According to rev-vdW-DF2, chromium monophosphide in Cmcm has a D(E) averaged from about 0.2 eV below to about 0.2 eV above EF of 0.939 states/eV per atom and a mean magnitude of the group velocity on the Fermi surface of 2.498 10⁵ m/s.
According to PBEsol, La₂ZnPtO₆ in R3̄ has a hole effective mass (harmonic mean over directions) of 1.868 mₑ, a VRH shear modulus G of 51.65 GPa, a Young's modulus (Voigt–Reuss–Hill average) of 140.6 GPa, a C11 of 254.2 GPa and a C12 of 157.3 GPa.